a collision-limit estimate on ωB97M-V//PBE0-D3(BJ) predicts that the gas-phase reaction Sr(iPr-amd)2 → Sr(iPr-amd) + iPr-amd (iPr-amd: N,N'-diisopropylacetamidinato) (remark: not checked against measurements) has a log10 of an upper bound on the high-pressure rate constant in s⁻¹ (200 °C) of -24.5, a log10 of an upper bound on the high-pressure rate constant in s⁻¹ (300 °C) of -16.6 and a log10 of an upper bound on the high-pressure rate constant in s⁻¹ (400 °C) of -11.0.